DFT results

r²SCAN+U predicts that FeSO3 [R-3] (for T = 300 K) has a lattice thermal conductivity of 2.3 W/(m K), an isotopically pure lattice thermal conductivity of 2.3 W/(m K), a lattice thermal conductivity in 100 nm grains of 1.9 W/(m K), a lattice thermal diffusivity of 0.93 mm²/s, an isochoric heat capacity of 2.42 MJ/(m³ K) and a heat capacity weighted anharmonic linewidth percent of frequency of 3.3.
r2SCAN predicts that CuU3O10 [P-1] has a vibrational free energy (50 K) of 59 meV/atom, a vibrational free energy (100 K) of 56 meV/atom, a vibrational free energy (200 K) of 44 meV/atom, a vibrational free energy (298 K) of 24 meV/atom, a vibrational free energy (600 K) of -76 meV/atom and a vibrational free energy (1000 K) of -264 meV/atom.
HSE06 + SOC gives Cu2HgSiSeS3 [Cm] a undoped Seebeck coefficient (best conducting, 900 K) of -471 μV/K, a undoped Seebeck coefficient (second, 900 K) of -479 μV/K and a undoped Seebeck coefficient (third, 900 K) of -434 μV/K.
r²SCAN+U predicts that Ba3Mn2O6 [I4/mmm] (at 300 K) has a lattice thermal conductivity of 3.9 W/(m K), an isotopically pure lattice thermal conductivity of 3.9 W/(m K), a lattice thermal conductivity in 100 nm grains of 2.9 W/(m K), a lattice thermal diffusivity of 1.7 mm²/s, an isochoric heat capacity of 2.36 MJ/(m³ K) and a heat capacity weighted anharmonic linewidth percent of frequency of 3.5.
r²SCAN+rVV10 gives Mg2CdZn2Te5 [I-4m2] a highest mode slope of 7.7 cm-1/GPa, a highest mode Gruneisen parameter of 1.13, a least Gruneisen parameter of modes from 50 cm-1 of -1.9 and a bulk modulus of 44 GPa.
r2SCAN gives ilmenite-type CuVO3 [R-3] a static dielectric constant of 36.5.
r²SCAN and r²SCAN+rVV10 gives AgCN [R3m] a highest polar longitudinal frequency of 2221 cm-1.
r2SCAN predicts that ScSbO3 [R3m] has a largest longitudinal e of 1.58 C/m², a largest longitudinal d of 25.1 pC/N, a largest shear d of 50.8 pC/N, a size of hydrostatic d of 9.4 pC/N, a largest longitudinal g of 174 mV m/N and a largest thickness coupling k2 of 17.0 %.
r²SCAN + SOC predicts that DyBi2O4Cl [P4/mmm] has a undoped conductivity over relaxation time (900 K) of 0.00020 ×10¹⁸ per Ω m s.
r2SCAN gives SrSb2O6 [P63/mcm] a rms displacement along one axis at 0 K (Sr) of 0.041 Å, a rms displacement along one axis at 0 K (Sb) of 0.031 Å and a rms displacement along one axis at 0 K (O) of 0.055 Å.
HSE06 + SOC gives holes in Cu2Nb8O21 [C2/m] (remark: The holes are so heavy that they may hop rather than move in bands, which the calculation assumes) a Seebeck coefficient at 600 K (doping 1e+18 per cm³) of 806 μV/K, a Seebeck coefficient at 600 K (doping 1e+19 per cm³) of 607 μV/K, a Seebeck coefficient at 600 K (doping 1e+20 per cm³) of 408 μV/K and a Seebeck coefficient at 600 K (doping 1e+21 per cm³) of 205 μV/K.
r2SCAN predicts that ordered Ge0.5Si0.5 [C2/m] (for T = 600 K) has a frequency below which heat is carried in 100 nm grains (50%) of 86 cm-1 and a frequency below which heat is carried in 100 nm grains (90%) of 158 cm-1.
r²SCAN and r²SCAN+rVV10 predicts that Y2AgAuS4 [P-6m2] (remark: signs depend on the cell's orientation) has an electrons' part of the Pockels coefficient (r22) of -0.07 pm/V.
r2SCAN predicts that BeCdGe2P4 [I-4] has a mean on site force constant (Be) of 113 N/m, a mean on site force constant (Cd) of 125 N/m, a mean on site force constant (Ge) of 211 N/m and a mean on site force constant (P) of 190 N/m.
r2SCAN predicts that GeNb3S6 [P63/mcm] has a nearest neighbours (Nb–S) of 2.48 Å and a nearest neighbours (Ge–S) of 2.67 Å.
r²SCAN+rVV10 predicts that SrGe2P2 [R-3m] has a mean on site force constant (Sr) of 90 N/m, a mean on site force constant (Ge) of 86 N/m and a mean on site force constant (P) of 119 N/m.
HSE06 + SOC predicts that free carriers (electrons) in Ba2Ca2P2Se [I4/mmm] has a Seebeck coefficient at 900 K (doping 1e+18 per cm³) of -517 μV/K, a Seebeck coefficient at 900 K (doping 1e+19 per cm³) of -350 μV/K and a Seebeck coefficient at 900 K (doping 1e+20 per cm³) of -169 μV/K.
r2SCAN gives InGa3As4 [P-43m] a band edge's slope at 300 K (valence edge at a fixed lattice) of 0.13 meV/K, a band edge's zero point shift (valence edge at a fixed lattice) of 19 meV and a band edge's shift at 300 K (valence edge at a fixed lattice) of 47 meV.
r2SCAN predicts that CaIn [I4/mmm] has a highest phonon frequency of 199 cm-1, a mean phonon frequency of 116 cm-1, a Debye temperature of the mean phonon frequency of 223 K, a widest phonon gap of 7 cm-1, a zero point energy of 21.6 meV/atom and an isochoric specific heat at 298 K of 0.313 J/(g K).
r²SCAN + SOC gives holes in TeO2 [P-1] a Seebeck coefficient at 300 K (doping 1e+18 per cm³) of 714 μV/K, a Seebeck coefficient at 300 K (doping 1e+19 per cm³) of 515 μV/K, a Seebeck coefficient at 300 K (doping 1e+20 per cm³) of 318 μV/K and a Seebeck coefficient at 300 K (doping 1e+21 per cm³) of 126 μV/K.
r2SCAN gives WRu3 [P-6m2] a mean phonon frequency (W) of 135 cm-1 and a mean phonon frequency (Ru) of 179 cm-1.
r2SCAN gives ordered MgSe0.5S0.5 [P3m1] (remark: signs depend on the cell's orientation) an ions' part of the Pockels coefficient (r33) of -1.58 pm/V, an ions' part of the Pockels coefficient (r13) of 0.45 pm/V, an ions' part of the Pockels coefficient (r51) of 0.43 pm/V and an ions' part of the Pockels coefficient (r22) of -0.01 pm/V.
r²SCAN+rVV10 predicts that RbCu3Se2 [P-3m1] (for T = 300 K) has a frequency below which heat is carried in 100 nm grains (50%) of 35 cm-1 and a frequency below which heat is carried in 100 nm grains (90%) of 86 cm-1.
r²SCAN+rVV10 predicts that Ba2Ca2BiAsO [I4mm] (for T = 300 K) has a frequency below which heat is carried (50%) of 35 cm-1 and a frequency below which heat is carried (90%) of 178 cm-1.
r2SCAN gives Mn3AlC [Pm-3m] (remark: without LO-TO splitting) a highest zone-center phonon of 698 cm⁻¹.
HSE06 + SOC gives holes in rhombohedral BaTiO3 [R3m] a Seebeck coefficient at 900 K (doping 1e+18 per cm³) of 853 μV/K, a Seebeck coefficient at 900 K (doping 1e+19 per cm³) of 655 μV/K, a Seebeck coefficient at 900 K (doping 1e+20 per cm³) of 457 μV/K and a Seebeck coefficient at 900 K (doping 1e+21 per cm³) of 259 μV/K.
r2SCAN gives CdSbS2Cl [Pnma] (at 300 K) a lattice thermal conductivity of 0.93 W/(m K), an isotopically pure lattice thermal conductivity of 0.93 W/(m K), a lattice thermal conductivity in 100 nm grains of 0.82 W/(m K), a lattice thermal diffusivity of 0.57 mm²/s, an isochoric heat capacity of 1.63 MJ/(m³ K) and a heat capacity weighted anharmonic linewidth percent of frequency of 7.6.
HSE06 + SOC predicts that free carriers (electrons) in P2Te2O9 [Cc] (remark: The electrons are so heavy that they may hop rather than move in bands, which the calculation assumes) has a highest power factor over relaxation time (300 K) of 5.9 ×10¹⁰ W/(m K² s), a highest power factor over relaxation time (600 K) of 9.6 ×10¹⁰ W/(m K² s) and a highest power factor over relaxation time (900 K) of 9.7 ×10¹⁰ W/(m K² s).
r²SCAN + SOC predicts that holes in Rb3Cd2Cl7 [I4/mmm] has a Seebeck coefficient at 900 K (doping 1e+18 per cm³) of 783 μV/K, a Seebeck coefficient at 900 K (doping 1e+19 per cm³) of 584 μV/K, a Seebeck coefficient at 900 K (doping 1e+20 per cm³) of 386 μV/K and a Seebeck coefficient at 900 K (doping 1e+21 per cm³) of 183 μV/K.
HSE06 + SOC predicts that free carriers (electrons) in ZrP2O6F2 [P-3m1] has a Seebeck coefficient at 900 K (doping 1e+18 per cm³) of -697 μV/K, a Seebeck coefficient at 900 K (doping 1e+19 per cm³) of -499 μV/K, a Seebeck coefficient at 900 K (doping 1e+20 per cm³) of -302 μV/K and a Seebeck coefficient at 900 K (doping 1e+21 per cm³) of -127 μV/K.
r2SCAN gives Cu8GeS6 [Pmn21] a band edge's slope at 300 K (conduction edge at a fixed lattice) of -0.17 meV/K, a band edge's zero point shift (conduction edge at a fixed lattice) of -48 meV and a band edge's shift at 300 K (conduction edge at a fixed lattice) of -76 meV.
r²SCAN + SOC predicts that WGe2 [I4/mmm] (remark: The undoped crystal's own electrons and holes change the coefficient by 10 μV/K or more up to 10²¹ per cm³ at 300 K, up to 10²¹ at 600 K and up to 10²¹ at 900 K, and the second set's often at heavier doping and lower temperature too. Those values, of which some even have their sign reversed, hang on the overlap, and on giving electrons and holes the same relaxation time. HSE06 gives these bands no gap) has a undoped Seebeck coefficient (300 K) of -6 μV/K, a undoped Seebeck coefficient (600 K) of -13 μV/K and a undoped Seebeck coefficient (900 K) of -18 μV/K.